Calculated properties

compound; symmetry; system; theory; calculated band gap [eV]; expt.
MgPb₂SnSe₄ (010) surface; C2/m; 10.4 Å film; TM; 0.32; -
In₃SeF₇; P3m1; -; LDA; 2.40; -
CaLaRh₄In₂ (112̄0) surface; P6̄m2; 9.1 Å film; optB88-vdW; 0.00; -
orthorhombic Sb₂Se₃; Pnma; ultrathin sheet, 1 layer; HSE06@PBE; 1.28; bulk Sb2Se3 (Pnma): band gap 1.2 eV (300 K)